## slab of Pca2_1 Hf<sub>0.5</sub>Zr<sub>0.5</sub>O<sub>2</sub>(111) in contact on both sides with the (111) surface of short-circuited rhodium electrodes, 6 cation planes thick, ordered alloy, fcc Rh strained to fit the film, abrupt single-domain model, polarization counted from cubic fluorite, with 1 O added for each outermost cation at its top interface, polarized away from the top interface
r²SCAN+rVV10 results
remark: not checked against measurements
out-of-plane zero-field polarization of the structure in the film's middle (counted from cubic fluorite): 22.5 μC/cm²
electric displacement field in the film's middle: 20.4 μC/cm²
out-of-plane strain in the film's middle (relative to the bulk at the same in-plane lattice): 0.2 %
mean out-of-plane polar cation-anion offset in the bulk: 0.17 Å